[PBEsol] hydroxylated (001) surface of monoclinic ZrO2 with 7.5 bridging OH groups per nm², band of the Zr-O stretch of OH bonded to two Zr (mixed with the bend of OH bonded to two Zr; one mode per cell) at the reacting site after the step O-H* + MoO2Cl2 → O-MoO2Cl* + HCl, cell area 1.1 nm² (remark: not checked against measurements; the product may have lower forms; less sure, as it couples to atoms that were held; rough, from few k-points): in-plane infrared intensity Ix + Iy per cell = 500 km/mol
[DD-r2SCAN] gallium nitride, Ta_{i} center, spin-polarized, total moment 1 μB at charge state +4 and 0 μB at charge state +3, not the lowest-energy structure but a metastable one at charge state +4 (remark: the same atoms are lower as another defect; an unsure charge correction): E(+4/+3) - E_VBM = 0.97 eV, E_CBM - E(+4/+3) = 2.73 eV
[ωB97M-V/C-PCM//B3LYP-D4] Si(OH)3–NHSi(CH3)3 + H2O (aqueous Si–N cleavage assisted by H3PO4, SiCN cluster model), 3 added explicit waters, c(etchant) = 1 mol/L, along the associative path (remark: this method missed its lab check): G(reactant complex) − G(separated reactants) at 25 °C = 4.5 kJ/mol, Gibbs free energy of the first transition state (Si-O bond formation) relative to the separated reactants at 25 °C = 28.9 kJ/mol, free energy of intermediate 1 (adduct) at 25 °C with respect to the separated reactants = 31.6 kJ/mol, ΔG(separated reactants → adduct Int2) at 25 °C = 18.5 kJ/mol, relative Gibbs energy of TS3 (Si-N scission, 25 °C, separated reactants = 0) = 30.2 kJ/mol, ΔG(separated reactants → product complex) at 25 °C = -54.8 kJ/mol
[RPBE] Ni (space group Fm-3m), interstitial P, ferromagnetic, most stable site, P next to 6 Ni, P taken from P2 gas (remark: not checked against measurements): dissolution energy neglecting zero-point vibrations = 0.41 eV, ZPE-corrected solution energy = 0.47 eV